Simulation summary

- Ta2Mo2CN3 (Pm): DFT-r2SCAN electron-phonon resistivity at 300 K 27 micro-ohm cm
- WMoRu2 (Pmmm): DFT-PBEsol electron-phonon resistivity at 300 K 14 micro-ohm cm
- HfZr2N2 (Immm): DFT-PBEsol electron-phonon resistivity at 300 K 30 micro-ohm cm
- SrIrCoSi2 (I-4m2): DFT-r2SCAN electron-phonon resistivity at 300 K 18 micro-ohm cm
- MgRh2PtB (P4/mmm): DFT-PBEsol electron-phonon resistivity at 300 K 26 micro-ohm cm
- Ti2PdAgAl2 (P-6m2): DFT-PBEsol electron-phonon resistivity at 300 K 45 micro-ohm cm
- AuCuZn2 (Pmmn): DFT-PBEsol electron-phonon resistivity at 300 K 6 micro-ohm cm
- HfNi6Sb (P4/mmm): DFT-PBEsol electron-phonon resistivity at 300 K 29 micro-ohm cm
- Ti4Al3 (P6/mmm): DFT-PBEsol electron-phonon resistivity at 300 K 25 micro-ohm cm
- Au (Fm-3m), +3% [110] uniaxial strain, lateral dimensions fixed: DFT-PBEsol electron-phonon resistivity at 300 K 3 micro-ohm cm; vs measured: unstrained Au (Fm-3m): resistivity = 2.3 μΩ cm (bonding wire)
- Pt3B2 (R-3c): DFT-PBEsol electron-phonon resistivity at 300 K 10 micro-ohm cm
- MgSc2Ta (Cmmm): DFT-PBEsol electron-phonon resistivity at 300 K 55 micro-ohm cm
- V3Au (Cmmm): DFT-r2SCAN electron-phonon resistivity at 300 K 52 micro-ohm cm
- ScZrRuRh (P4mm): DFT-PBEsol electron-phonon resistivity at 300 K 12 micro-ohm cm
- Ta2V2CN (P3m1), constrained to the Ta2Nb2CN lattice: DFT-r2SCAN electron-phonon resistivity at 300 K 44 micro-ohm cm
- Zr2Cu2GeSiSb2 (P-4m2), constrained to the Zr2Cu2GeSiAs2 lattice: DFT-r2SCAN electron-phonon resistivity at 300 K 20 micro-ohm cm
- WCo2B4 (Immm): DFT-PBEsol electron-phonon resistivity at 300 K 10 micro-ohm cm
- TiTaAlC (P-3m1): DFT-r2SCAN electron-phonon resistivity at 300 K 18 micro-ohm cm
- Hf4C3N (Cmmm): DFT-r2SCAN electron-phonon resistivity at 300 K 12 micro-ohm cm
- AgCu2SiS4 (I-42m): DFT-PBEsol electron-phonon resistivity at 300 K 78 micro-ohm cm
- ScRhPdCu (Pmmm): DFT-PBEsol electron-phonon resistivity at 300 K 14 micro-ohm cm
- TiAs (P6_3/mmc), under uniaxial strain of +1.5% in the [11-20] direction: DFT-r2SCAN electron-phonon resistivity at 300 K 39 micro-ohm cm
- Ir3Zn (Cmmm): DFT-PBEsol electron-phonon resistivity at 300 K 14 micro-ohm cm
- AgPtCu4 (F-43m): DFT-PBEsol electron-phonon resistivity at 300 K 9 micro-ohm cm
- LaZn2Al2 (P4/mmm), constrained to the SrZn2Al2 lattice: DFT-r2SCAN electron-phonon resistivity at 300 K 17 micro-ohm cm
- SrCa3Ag (Pm-3m): DFT-r2SCAN electron-phonon resistivity at 300 K 20 micro-ohm cm
- TaNb3 (Cmcm), on the lattice of TaW3: DFT-r2SCAN electron-phonon resistivity at 300 K 17 micro-ohm cm
- Ti2W (P-3m1): DFT-r2SCAN electron-phonon resistivity at 300 K 44 micro-ohm cm
- Mo2AuC (P63/mmc), on the lattice of Nb2AuC: DFT-r2SCAN electron-phonon resistivity at 300 K 62 micro-ohm cm
- La3RhAl3Sn2 (P-62m): DFT-r2SCAN electron-phonon resistivity at 300 K 59 micro-ohm cm
- Zr6PtAg (Pm-3): DFT-r2SCAN electron-phonon resistivity at 300 K 84 micro-ohm cm
- NbPdGa (P6_3/mmc): DFT-r2SCAN electron-phonon resistivity at 300 K 34 micro-ohm cm